According to DFT (r2SCAN), Ir₄Mg₄La₃ [Immm, no. 71] has an interband ε2 (0.5 eV) of 48, an interband ε2 (0.75 eV) of 40, an interband ε2 (1 eV) of 32, an interband ε2 (1.25 eV) of 26, an interband ε2 (1.5 eV) of 31 and an interband ε2 (2 eV) of 26.

At the DFT (r2SCAN) level, AgPdIrLa₂ [P4/nmm, no. 129] shows a resistivity times mean free path along worst axis of 46.3 ×10⁻¹⁶ Ω m².

According to DFT (r2SCAN), Ga₂Sc₂La [I4/mmm, no. 139] has a nearest neighbours (Ga–Ga) of 2.52 Å, a nearest neighbours (Sc–Ga) of 2.86 Å and a nearest neighbours (La–Ga) of 3.39 Å.

At the r²SCAN with spin–orbit coupling level, AlInNa₂S₄ [I4̄, no. 82] shows a valence spin splitting of 0.00 meV and a conduction spin splitting of 0.00 meV.